Simulation summary

Formula, Symmetry, Functional, Result
SrVTeO6, P312, DFT (r2SCAN), quadrupole coupling size (O) 5.33 MHz; highest NQR line (O) 1.55 MHz
IrPd₂In₃, "Cmmm, #65", DFT (r2SCAN), mean Bader charge (Ir) -1.04 e; mean Bader charge (Pd) -0.57 e; mean Bader charge (In) 0.73 e
Ba5AgP, P21/m, DFT (r2SCAN), nearest neighbours (Ba–P) 3.22 Å; nearest neighbours (Ba–Ag) 3.45 Å
ZrTa₂Ga₄, "I4/mmm, #139", DFT (r2SCAN), interband ε2 (0.5 eV) 60; interband ε2 (0.75 eV) 49; interband ε2 (1 eV) 33; interband ε2 (1.25 eV) 29; interband ε2 (1.5 eV) 28; interband ε2 (2 eV) 18